Computed values

With r²SCAN, we obtain for Cs<sub>2</sub>KRh(CN)<sub>6</sub> (space group P2<sub>1</sub>/c) a stiffness coefficient c<sub>44</sub> of 5.2 GPa, a stiffness coefficient c<sub>55</sub> of 3.5 GPa, a stiffness coefficient c<sub>66</sub> of 7.5 GPa, a stiffness coefficient c<sub>15</sub> of 0.1 GPa, a stiffness coefficient c<sub>25</sub> of 0.2 GPa and a stiffness coefficient c<sub>35</sub> of 1.3 GPa.